First-principles data

| Crystal | Space group | Functional | Remark | Result |
|---|---|---|---|---|
| NaLiFeI5 | C2/c | r²SCAN+U+rVV10 | - | energy above hull (E$_{hull}$) 96 meV atom⁻¹; mass per unit volume 4.07 g/cc; E$_{form}$ (SOC) -0.764 eV per atom |
| TlBaScF$_{6}$ | P312, No. 149 | r²SCAN | - | volume 19.5 Å³/atom |
| CmBO3 | Pnma | r²SCAN | - | electric field gradient V$_{zz}$ at B 2.73 ×10²¹ V/m²; η$_{Q}$(B) 0.06; B quadrupolar coupling magnitude 2.68 MHz; highest-frequency B NQR line 1.34 MHz |
| Ti$_{3}$NiIr$_{2}$InAl$_{2}$ | Amm2, No. 38 | r²SCAN | metallic, and in good metals electrons carry most of the heat | Pugh ratio (K/G) 1.98; v$_{l}$ 5.68 km s⁻¹; transverse speed of sound 3.12 km s⁻¹; average acoustic velocity 3.48 km s⁻¹; θ$_{D}$ 418 K; minimum lattice thermal conductivity 1.1 W m⁻¹ K⁻¹ |
| Sc$_{2}$Ti$_{2}$Sn$_{2}$O | I4/mmm, No. 139 | r²SCAN | - | electron occupation of the 3d subshell per scandium atom 1.8; band center ε_3d − E$_{F}$ of occupied Sc states -2.01 eV; electron occupation of the 3d subshell per titanium atom 2.8; band center ε_3d − E$_{F}$ of occupied Ti states -1.99 eV; electron occupation of the 5s subshell per tin atom 1.4; band center ε_5s − E$_{F}$ of occupied Sn states -8.00 eV |
| ordered Ta$_{1.5}$Nb$_{0.5}$GeC | P3m1, No. 156 | r²SCAN | - | ħω_p (intraband, unscreened) 4.64 eV; lowest bare plasma energy over all polarisations 4.51 eV; lowest plasmon frequency 21.40 eV; localized surface plasmon resonance quality factor −ε$_{1}$/ε$_{2}$ at 633 nm 0.03; opaque-surface solar absorptance α$_{sol}$ 43 %; light transmittance τ$_{v}$ of a 10 nm layer 24 % |
| Ca$_{2}$Pd$_{2}$Sn | Fdd2, No. 43 | r²SCAN | - | DOS(E$_{F}$) 0.20 per eV per atom |
| C12H14N2O | P-1 | r²SCAN+rVV10 | - | electron effective mass m* 3.50 m₀ |